We ran a collision-limit estimate on ωB97M(2)//PBE0-D3(BJ) with Lindemann falloff on the gas-phase reaction NbBr3 → NbBr2 + Br (remark: not checked against measurements) and found that its upper bound on the rate constant as log10(k/s⁻¹), 300 °C, 100 Pa N2 is -18.4.

When Sb on Sn's site in rutile SnO2 (P42/mnm) (charge +1, atom: Sn with 6 O at 2.05 to 2.11 Å, 3.2 Å from the defect) is calculated with HSE06 ΔSCF on r2SCAN geometries (remark: such values missed their lab check, which had only other elements), the Sn 3d core-level shift (CLS) referenced to the ideal bulk crystal is 0.50 eV.

When single Nb atom on freestanding pristine monolayer 1H-WS2 (at the transition state for passing through) is calculated with r2SCAN+rVV10, the vertical distance from the sheet midplane is 0.34 Å, the q_Bader(Nb) is 1.39 e, the Hirshfeld spin moment of Nb is 0.20 Bohr magnetons, the net magnetic moment (spin) is 1 Bohr magnetons, the minimum Nb–S distance is 2.32 Å and the minimum Nb–W distance is 2.52 Å.

We ran PBE0-D3(BJ) on r2SCAN+rVV10 geometries on one NH3 molecule in porous organosilicate glass (SiCOH) with two methyl groups to three Si (modelled as Si27C18O45H54) (at one cell's lowest site, centred 2.56 Å from the nearest atom of the undisturbed glass, closest contact H to O 2.30 Å) (remark: not checked against measurements; the glass is a bond-switching model) and found that its insertion energy (from the gas phase, negative when bound) is -0.38 eV.

We ran LAK on r2SCAN geometries on an O atom (bonded to 3 In; 2.67 Å from the defect) at interstitial H (charge -1; as H on metal; nearest metals In at 1.8 Å, In at 2.2 Å, In at 2.8 Å, In at 3.4 Å and In at 3.5 Å) in a-In2O3 (remark: such values missed their lab check; a learned potential made the glass; usually not the lowest form at this charge) and found that its ¹⁷O quadrupolar coupling constant C_Q is 4.86 MHz.

We ran HSE06 on r2SCAN geometries on an In atom (bonded to 5 O and 1 H; to 6 O without the defect; 2.13 Å from the defect) at an O vacancy holding two H (charge 0; as two H on metals; the missing O was bonded to 4 In; nearest metals In at 2.1 Å, In at 2.2 Å, In at 2.6 Å, In at 2.6 Å and In at 3.5 Å) in amorphous In-Ga-O with In:Ga = 2:1 (remark: such values missed their lab check, which had only other elements; a learned potential made the glass) and found that its QCC C_Q for In-115 is -138 MHz.

When oxygen vacancy (V_O) close to the interface between amorphous HfO2 and amorphous In3GaZn2O8 (4.3 Å into the amorphous HfO2 from interface 2, at a site bonded to 3 Hf) is calculated with HISS (remark: one site in one model; one charge is only metastable; a lower structure may be missing; the same calculation in HSE06 missed its lab check), the thermodynamic transition level ε(+2/0) relative to the valence band maximum of amorphous In3GaZn2O8 is 5.00 eV.

We ran RPBE-D3//r2SCAN+rVV10 on H2 adsorbed on Si(100)-(2×1), with one OH and one H on each dimer, and every OH on the same side of the row (coverage 0.85 per nm², intact) (remark: not checked against measurements) and found that its ΔE_ads (negative means binding) is -0.09 eV.

We ran r2SCAN+rVV10 on Si-doped polar orthorhombic HfO2 (Pca2₁) with Si on 6.25% of cation sites ((001) film at -3% biaxial strain, one quasi-random Hf30Si2O64 cell, uniform polarization reversal through the tetragonal structure) (remark: not checked against measurements; the tetragonal structure is distorted) and found that its ferroelectric switching barrier is 101.7 meV per formula unit, its energy of the polarization-reversed state with respect to the starting state, for a fixed dopant arrangement is 13.2 meV per formula unit and its ½ΔP on switching, c-axis component is 57.2 μC cm⁻².

We ran HSE on an O vacancy near the interface of monoclinic HfO2(001) on amorphous SiO2 (5.9 Å into the monoclinic HfO2 from interface 2, at a site bonded to 3 Hf) (remark: one site in one model) and found that its total spin moment in charge state +1 is 1 Bohr magnetons, its shortest Hf–Hf internuclear distance across the vacancy with defect charge q = +1 is 3.45 Å and its maximum Hirshfeld spin moment on a single atom (Hf), charge state +1 is 0.28 Bohr magnetons.

We ran r²SCAN on hydrogen in an interstitial position in zinc-blende aluminum arsenide (charge +1, Cs but nearly C3v symmetry, local vibrational mode: the highest of 6, mainly a stretch of As-H) and found that its kinetic energy distribution (KED) fraction for the H atom in the defect is 0.99 and its displacement angle θ relative to ⟨111⟩ (defect H) is 1 deg.

When the gas-phase reaction LaCp2(NEtMe) → LaCp2 + NEtMe is calculated with a collision-limit estimate on PBE0-D3(BJ) (remark: not checked against measurements), the maximum possible log10 k∞ at 200 °C, k∞ in s⁻¹ is -16.2, the maximum possible log10 k∞ at 300 °C, k∞ in s⁻¹ is -10.1 and the maximum possible log10 k∞ at 400 °C, k∞ in s⁻¹ is -5.8.

We ran CCSD(T)//ωB97X-D3(BJ) on cleavage of the Ga(NH2)2–NH2 bond in gas-phase Ga(NH2)3 (remark: not checked against measurements) and found that its bond dissociation energy at 0 K is 3.88 eV.

We ran HSE on the carbon–hydrogen complex (C(B)–H(i)) in c-boron nitride (in its lowest form at each charge) (remark: not checked against measurements) and found that its algebraically smallest eigenvalue of P_ij, the elastic dipole tensor, in the 0 charge state (positive if the crystal expands) is -0.9 eV, its second-largest principal component of the elastic dipole tensor for charge state 0 (positive if the defect expands the lattice) is -0.9 eV and its maximum eigenvalue of the elastic dipole tensor P_ij for q = 0 (positive = expansive) is 37.8 eV.

We ran BEEF-vdW on rescaled rev-vdW-DF2 geometries on a layer of atomic H on the Al-terminated RuAl(100) surface (9.8 H atoms/nm²) (remark: the same calculation in rev-vdW-DF2 missed its lab check on pure metals) and found that its mean adsorption energy per H atom (H taken from gaseous ½ H2, negative if exothermic) is -0.06 eV.

We ran harmonic transition-state theory on optB88-vdW//rev-vdW-DF2 on BO* + * → B* + O* on Si-terminated TaSi2(10-12), with * a surface site (remark: the same calculation in rev-vdW-DF2 missed its lab check on barriers; the surface itself rearranges) and found that its base-10 logarithm of the per-site reverse rate constant in s⁻¹ at 300 °C and unit coverages is 0.6.

We ran r²SCAN on Ru on W's site in W (Im-3m) and found that its relaxation volume V_rel calculated with a supercell of 216 lattice sites is -1.9 Å3, its nearest defect atom–W distance is 2.76 Å and its Bader charge of the Ru defect atom is -0.75 e.

When the reaction N-H* + MoO2Cl2 → N-MoO2Cl* + HCl at a full inhibitor layer of acetylacetone (enol) (bound by Hacac + NH2* → C5H7O2* + NH3; 3.4 per nm²) on a-Si3N4 surface bearing 4.3 NH2 groups and 4.3 NH groups per nm² (1.16 nm² cell, gas at 10 Pa) is calculated with transition-state theory on optB88-vdW//r2SCAN+rVV10 (remark: not checked against measurements; from a constrained structure, not a true saddle; its edge-sharing tetrahedra may be unusually reactive; one patch of a glass that a learned potential made; the final products' energy is unknown; the slab has a lower form; with estimated vibrations), the common logarithm of the net per-site reaction rate in s⁻¹ at 250 °C, competition from other reactions ignored is -28.9, the common logarithm of the net per-site reaction rate in s⁻¹ at 400 °C, competition from other reactions ignored is -22.5 and the common logarithm of the net per-site reaction rate in s⁻¹ at 550 °C, competition from other reactions ignored is -18.4.

We ran HISS on W on Zr's site in monoclinic ZrO2 (P21/c) (net spin 0 μB at charge +2 and 1 μB at charge +1) (remark: such values missed their lab check) and found that its vertical transition energy for radiative electron capture, initial charge state +2 is 1.84 eV and its E_abs for electron photoemission to the conduction band from q = +1 (vertical) is 3.83 eV.

When Ag substituting for Ru at the unstable stacking fault for 1/3[-12-10] slip on (10-10) in hexagonal ruthenium (P63/mmc) is calculated with PBEsol on r2SCAN geometries (remark: not checked against measurements; the reference site may not be converged), the E_seg at the site nearest the fault plane, negative for binding is -0.563 eV.

We ran LDA on r2SCAN+rVV10 geometries on a free-standing (101) film of 8 cation layers cut from polar orthorhombic (Pca21) HfO2 (polar axis c, with 3 HF taken up on each face per 36 Å² cell) (remark: not checked against measurements; it may have no barrier to the lower form; sensitive to the arrangement of H; only metastable) and found that its vacuum level step across the film (positive-polarization side minus negative-polarization side) is -1.94 eV.

When Al self-diffusion along the coincidence interface of Al(111) with Ti-terminated TiN(111) (matched at 13:12 surface cells, rotated by 16.1°, TiN strained by -1.7% and -1.7%) is calculated with RPBE (remark: the same calculation in r2SCAN missed its lab check; an idealized interface), the vacancy migration barrier along [-101] (Al vacancy) is 0.45 eV, the vacancy migration barrier along [1-21] (Al vacancy) is 0.45 eV, the E_m(Al_i) along [-101], self-interstitial is 0.19 eV and the E_m(Al_i) along [1-21], self-interstitial is 0.19 eV.

We ran transition-state theory on rev-vdW-DF2//r2SCAN+rVV10 on (cyclopentadienyl)tris(dimethylamido)hafnium adsorbed on a full inhibitor layer of butylphosphonic acid (bound by BuPO3H2 + OH* → PC4H10O3* + H2O; 3.4 per nm²), less one molecule per cell, on amorphous SiO2 film surface with an areal OH density of 4.1/nm² (1.45 nm² cell) (remark: not checked against measurements; one patch of a glass that a learned potential made; the slab has a lower form; with estimated vibrations) and found that its Arrhenius activation energy of molecular desorption at 250 °C is 0.83 eV, its log10(k_des/s⁻¹) for molecular desorption at 150 °C is 9.2, its log10(k_des/s⁻¹) for molecular desorption at 250 °C is 11.1 and its log10(k_des/s⁻¹) for molecular desorption at 350 °C is 12.4.

We ran r2SCAN on r2SCAN+rVV10 geometries on the reaction Ge-O + H2O → Ge-OH + H-O of one molecule with one Ge-O bond in GeO2 (amorphous) (at one 1.75 Å bond picked for a low transition state, with the attacked Ge bonded to 4 O, and the leaving O to 2 Ge at an angle of 126° to the bond) (remark: the same calculation in r2SCAN+rVV10 missed its lab check on reaction energies; a learned potential made the glass) and found that its energy of reaction from the separated gas molecule and glass, negative when energetically favored is -0.59 eV.